Calculated properties

Compound, Case, Functional, Remark, Initial-state oxygen 1s core-electron binding energy minus its mean value in the film without defects [eV], "O 1s binding energy shift in the initial-state approximation, relative to the same atom without the defect [eV]"
glassy InGaZnO4, "O atom (bonded to 3 In; to 4 In without the defect; 2.45 Å from the defect) at an O vacancy holding one H (charge -1; as H on metal; the missing O was bonded to 3 In and 1 Zn; nearest metals In at 2.1 Å, Zn at 2.3 Å, In at 2.5 Å, In at 2.8 Å and Ga at 3.0 Å)", r²SCAN, "not checked against measurements; a learned potential made the glass; it may ionize in a larger cell; metals trap two of the electrons, and in HSE06 such forms are almost never as stable as charge +1; includes a lasting rearrangement of the glass; without the cell's charged background, about 0.2 eV higher per unit of positive charge; with the core hole its sign may differ", -0.34, -0.62